Calculated properties

B3LYP-D4/C-PCM predicts that the second transition state in the aqueous cleavage of the Si-As bond of SiF3-AsH2 (a cluster model of arsenic-doped silicon) by F⁻ (3 further explicit waters, etchant at 1 mol/L, associative path; at this point: Si-O forms) has a Si–As_LG distance (LG: leaving group) of 2.412 Å, an absolute value of the imaginary frequency of 74 1/cm, a length of the forming Si–O bond of 2.782 Å and a forming bond–leaving group bond angle of 79 deg.